- IrAgBi2O8 [P2/m], neutral Ir-on-Bi antisite, 24-atom cell, from the pure elements: MACE-MPA-0 (machine-learned potential) (remark: doubtful) defect formation enthalpy ΔH$_f$ 1.27 eV
- HfO$_6$SnSr$_2$ [No. 14], $\mathrm{Sn_{Sr}}^{×}$, 40 atoms per supercell, pure elements as reference: rev-vdW-DF2 (remark: doubtful: it includes the strain energy of another functional's geometry) defect formation enthalpy ΔH$_f$ 4.71 eV
- RaB2PbO6 [R-3], neutral F interstitial, 30-atom cell, from the pure elements: PBEsol defect formation enthalpy ΔH$_f$ -0.69 eV
- MgSn$_3$ [No. 139], $\mathrm{V_{Sn}}^{×}$ (site 2 of 2), supercell of 32 atoms, under magnesium-rich conditions: PBEsol defect formation enthalpy ΔH$_f$ 0.38 eV